Computed values

We ran LDA on NiAu$_{3}$In$_{8}$ intermetallic (Pm$\bar{3}$m) (remark: doubtful) and found that its AuIn$_{2}$–NiIn$_{2}$ mixing energy (Fm$\bar{3}$m endmembers as reference) is 3.112 meV/atom.
When Ni$_{3}$AuIn$_{8}$ intermetallic (Pm$\bar{3}$m) is calculated with r2SCAN (remark: doubtful), the AuIn$_{2}$–NiIn$_{2}$ mixing energy (Fm$\bar{3}$m endmembers as reference) is 6.294 meV/atom.